[HSE] GaSb3Se3Te3 in Pm, with the lattice vectors of InSb3Se3Te3: computed Eg^dir = 1.032 eV
[GGA-PBEsol] Ti3Si5C8 in P3m1: computed Eg^dir = 0.690 eV
[RS-DDH] rock salt barium telluride, +0.75% (001) biaxial strain: computed Eg^dir = 2.986 eV
[HISS] SnGe12Si3 in P3m1, +3% biaxial strain in the (0001) plane: computed Eg^dir = 0.257 eV, ΔE vs. the undeformed cell = 25.64 meV atom⁻¹, mean in-plane stress (negative in compression) = 5.814 GPa
[M06] cesium yttrium selenide (CsYSe2) in P-3m1: computed Eg^dir = 3.465 eV
[HSE12s] barium calcium gold antimonide (BaCaAuSb) in F-43m: computed Eg^dir = 1.157 eV
[GGA-PBEsol] wurtzite magnesium telluride in P63mc: computed Eg^dir = 2.395 eV [experiment: band gap 3.49 eV (β, wurtzite, direct)]
[r2SCAN+rVV10] Sr2TeI2 in P-3m1, (0001) plane strained biaxially by +2%, remaining dimensions unchanged: computed Eg^dir = 3.679 eV
[DD-RSH-CAM] NbPO5 in P4/nmm, -0.8% biaxial strain in the (100) plane: computed Eg^dir = 7.066 eV
[TASK] ordered Hg0.25Zn0.75Se in P3m1, with the lattice vectors of HgZn3S4: computed Eg^dir = 1.861 eV
[HSE] Ba3SiSe5 in I4/mcm: computed Eg^dir = 2.505 eV [experiment: Ba3SiSe5 (orthorhombic, Pnma): band gap 2.58 eV]
[HSE] In4Al2AsPSb4 in C2: computed Eg^dir = 0.673 eV